DFT results

MoCl<sub>4</sub>* → MoCl<sub>3</sub>* + Cl* on Mo(110) precovered with 10.7 CO/nm² (cell cross-section 1.12 nm^2) was studied in RPBE//rev-vdW-DF2 (remark: the saddle has no imaginary mode on a rigid slab; it binds differently on the clean surface), where its ΔE<sub>TS</sub> relative to the clean surface (gas-phase reference for both) equals 6.51 eV. Within rev-vdW-DF2, the decomposition of NH<sub>3</sub>* into NH<sub>2</sub>* and H* over Rh(211) with MeCp preadsorbed at 1.7 × 10¹⁴ cm⁻² (cell cross-section 1.78 nm^2) (remark: this method missed its lab check on clean surfaces' barriers; the layer has a lower arrangement that the search missed; the clean surface's cell may differ in width) is found to have a ΔE<sub>TS</sub> relative to the clean surface (gas-phase reference for both) of 0.32 eV. the reaction Ru(cymene)(tmm)* + O* → Ru(cyclo[C(CH(CH3)2)CHCHC(CH2)CHCH])(tmm)* + OH* on Ru(0001) precovered with 7.5 O per nm² (1.59 nm² cell, cymene: p-cymene, tmm: trimethylenemethane) was studied in RPBE//rev-vdW-DF2 (remark: the clean surface's cell may differ in width), where its ΔE<sub>TS</sub> relative to the clean surface (gas-phase reference for both) equals 0.19 eV. Within r2SCAN+rVV10//rev-vdW-DF2, the reaction IrCp(CO)2* + H* → Ir(CO)2* + CpH* on Ir(211) precovered with 5.5 H per nm² (cell cross-section 1.82 nm^2) (remark: the same calculation in rev-vdW-DF2 missed its lab check on clean surfaces' barriers; the clean surface's value is doubtful; the barrier may be too low, as DFT didn't follow the whole path; only an estimate, as no saddle converged; the clean surface's cell may differ in width) is found to have a ΔE<sub>TS</sub> relative to the clean surface (gas-phase reference for both) of 1.63 eV.